Computed values

Crystal & System & Theory & Remark & Energy of segregation from the most favorable bulk Mo site (negative for exothermic segregation) [eV] \\
\hline
interstitial O at the asymmetric 33.6° grain boundary (-2 -13 5)/(-3 -3 2) (Σ33) in bcc Mo & site ranked 1 of 90 from the most stable by a learned potential, 0.72 solute atoms per nm² & DFT-r2SCAN & not checked against measurements & -2.56 \\